Computed values

Compound & Symmetry & Functional & Result \\
\hline
orthorhombic GeNi$_{4}$Si$_{3}$ & Amm2 & DFT-r2SCAN & lattice constant a 3.207 Å; lattice constant b 6.266 Å; lattice constant c 9.375 Å; density 6.905 g/cm³; mean distance to the nearest neighbour 2.327 Å; shortest distance from Ni to its first shell of neighbours 2.317 Å \\
cubic HfO$_{4}$Ti & F-43m & DFT-PBE & volume 27.4 Å³/atom \\